Computed values

| Crystal | System | Theory | Remark | I 3d5/2 binding energy shift relative to I bonded to Si in gas-phase SiH2I2 [eV] | I 3d5/2 initial-state shift vs. Si-bound I in SiH2I2(g) [eV] | Screening term in ΔE_B(I 3d5/2) relative to Si-bound I in SiH2I2(g) [eV] |
|---|---|---|---|---|---|---|
| a-InGaZnO4 functionalized with OH at 6.9 groups/nm² | I atom (bonded to In of the surface; accepting 2 H bonds from O) of reacted SiH2I2 (split into SiH2 (on O), I (on Zn) and I (on In)), coverage = 0.86/nm2 | r²SCAN ΔSCF on r²SCAN+rVV10 geometries | not checked against measurements; one small patch, and a learned potential made the glass; the surface is metastable, as it has a lower form; other products may be lower | -2.16 | -0.86 | -1.30 |